Calculated properties

According to DFT-PBE, the Cs_Rb^{0} defect in CsRbSnI6 in F-43m, cubic (36-atom cell, from the pure elements) (remark: doubtful: it includes the strain energy of another functional's geometry) has a formation energy E_f of -0.34 eV. According to SevenNet-0 (machine-learned potential), a neutral Se vacancy (site 5 of 5) in Pt3TeSe5 in P3m1 (36-atom cell, from the pure elements) (remark: doubtful: it includes the strain energy of another functional's geometry) has a formation energy E_f of 0.42 eV. At the SevenNet-l3i5 (machine-learned potential) level, a neutral Li interstitial in WVS4 in P-6m2 (24-atom cell, from the pure elements) (remark: doubtful: it includes the strain energy of another functional's geometry) shows a formation energy E_f of -1.93 eV. At the rSCAN level, a neutral Li interstitial in SC16 GaAs in Pa-3 (32-atom cell, As-rich) (remark: doubtful: it includes the strain energy of another functional's geometry) shows a formation energy E_f of 0.80 eV. According to DFT-PBEsol, the In_As^{0} defect in ordered In0.5Ga0.5P0.75As0.25 in Pmm2, orthorhombic (32-atom cell, from the pure elements) has a formation energy E_f of 2.12 eV. According to DFT-PBE, the Al_In^{0} defect (site 1 of 2) in In2AlN3 in P3m1, trigonal (24-atom cell, from the pure elements) (remark: doubtful: it includes the strain energy of another functional's geometry) has a formation energy E_f of -3.41 eV. According to PET-OMat-S (machine-learned potential), a neutral Si interstitial in 6H-SiC in P63mc (48-atom cell, C-rich) has a formation energy E_f of 8.61 eV. At the DFT (LDA) level, the As_Ga^{0} defect (site 3 of 3) in ordered Ga0.5Al0.5As in P1, triclinic (24-atom cell, from the pure elements) shows a formation energy E_f of 1.97 eV. At the DFT (LDA) level, a neutral S vacancy (site 2 of 2) in Cd3SSe2 in Cm (24-atom cell, from the pure elements) (remark: doubtful: it includes the strain energy of another functional's geometry) shows a formation energy E_f of 3.02 eV. According to PET-OMat-S (machine-learned potential), the Cu_Al^{0} defect in CuAlTe2 in R-3m, rhombohedral (28-atom cell, from the pure elements) has a formation energy E_f of 0.71 eV. At the PET-OMat-S (machine-learned potential) level, the V_Pd^{0} defect in PdTe2 in Pa-3, cubic (24-atom cell, Te-rich) shows a formation energy E_f of 0.10 eV. According to DFT-PBE, a neutral C vacancy in TiCrCN in R3m (28-atom cell, from the pure elements) (remark: not the ground state) has a formation energy E_f of 0.13 eV.